{"formula": "reaction [TiO(H2O)5]²⁺ + C2H5NO2 ⇌ [Ti(C2H4NO2)(OH)(H2O)3]²⁺ + 2 H2O in aqueous solution", "case": "ligand, in any protonation state: acetohydroxamate", "xc": "ωB97M-V/SMD//B3LYP-D4 with 12 explicit outer waters plus a DLPNO-CCSD(T) correction found without them", "remark": "not checked against measurements, and ωB97M-V/SMD's mean absolute error on binding constants is 2.5 log units", "decadic logarithm of Keq at 25 °C": -0.9}
{"formula": "solution-phase reaction [WO3(OH)]⁻ + C3H6O3 ⇌ [WO2(C3H4O3)(OH)(H2O)]⁻ in water", "case": "ligand, in any protonation state: L-lactate", "xc": "PBE0-D3(BJ)/SMD//B3LYP-D4 with no outer waters", "remark": "not checked against measurements, and ωB97M-V/SMD's mean absolute error on binding constants is 9.3 log units", "decadic logarithm of Keq at 25 °C": 4.5}